Simulation summary

VASP (PBEsol with hybrid band edges) gives GaAs with 5% GaP, doped with 10^17.9 cm⁻³ Ge, grown at 1000 °C with anion share 0.7 a log10 of the p-type carrier density in 1/cm³ of 16.77, an acceptor depth of 0.0406 eV and a chemical-potential supersaturation of -0.643 eV. PBEsol predicts that Al3GaP4 on GaP at +2.5% strain, anion first has a strain magnitude in the barrier of 2.05 %.